ceria (CeO2) [Fm-3m, no. 225], point defect Cr(Ce) by DD-RSH-CAM (remark: this charge state isn't settled) -> r_min(Cr–O), charge state q = +2 1.63 Å, Cr dopant offset from the lattice site at q = +2 0.00 Å, r_min(Cr–O), charge state q = 0 1.75 Å, Cr dopant offset from the lattice site at q = 0 0.78 Å, r_min(Cr–O), charge state q = -2 2.01 Å, Cr dopant offset from the lattice site at q = -2 0.85 Å